cluster of 6 Rh atoms on the bare (010) surface of α-MoO3, most stable structure located, not reacted with the substrate; rev-vdW-DF2 (remark: the same calculation in r2SCAN+rVV10 missed its lab check; includes a change of depth between the clusters); energy to split into supported clusters of 4 and 2 atoms: 0.55 eV
6-atom Pd cluster adsorbed on Si(111) whose top Si atoms each carry one CH3, most stable structure located, not reacted with the substrate; r2SCAN+rVV10 (remark: this method missed its lab check; may include a change of the surface itself; an atom lies within the surface; includes a change of depth between the clusters; rests on an intact structure that is metastable against reacting with the surface); energy to split into supported clusters of 4 and 2 atoms: -7.53 eV
cluster of 6 palladium atoms on an octahedrally coordinated (1T) HfS2 monolayer, most stable structure located, not reacted with the substrate; HSE06+D3(BJ)//r2SCAN+rVV10 (remark: the same calculation in r2SCAN+rVV10 missed its lab check; a larger cell may hold a lower, longer shape; rests on an intact structure that is metastable against reacting with the surface); energy to split into supported clusters of 4 and 2 atoms: -0.05 eV
a 6-atom Rh cluster on hydroxylated monoclinic HfO2(-111), with 2.3 terminal OH and 2.3 bridging OH per nm², lowest form found, unreacted with the surface; HSE06+D3(BJ)//r2SCAN+rVV10 (remark: the same calculation in r2SCAN+rVV10 missed its lab check; rests on an intact structure that is metastable against reacting with the surface); energy to split into supported clusters of 4 and 2 atoms: 1.66 eV
copper cluster (n = 6) on a bare GaAs(110) substrate, most stable structure located, not reacted with the substrate; HSE06+D3(BJ)//r2SCAN+rVV10 (remark: the same calculation in r2SCAN+rVV10 missed its lab check; an atom lies within the surface; includes a change of depth between the clusters; a larger cell may hold a lower, longer shape; rests on an intact structure that is metastable against reacting with the surface); energy to split into supported clusters of 4 and 2 atoms: 0.16 eV
Sn_6/SiO2(101) (α-cristobalite, 2.4 OSiMe3 nm⁻², 2.4 OH nm⁻²), most stable structure located, not reacted with the substrate; rev-vdW-DF2 (remark: the same calculation in r2SCAN+rVV10 missed its lab check; may include a change of the surface itself; includes a change of depth between the clusters); energy to split into supported clusters of 4 and 2 atoms: 3.58 eV
cluster of 6 W atoms on the bare monoclinic WO3(001) surface, most stable structure located, not reacted with the substrate; rev-vdW-DF2 (remark: the same calculation in r2SCAN+rVV10 missed its lab check; includes a change of depth between the clusters; rests on an intact structure that is metastable against reacting with the surface); energy to split into supported clusters of 4 and 2 atoms: 0.72 eV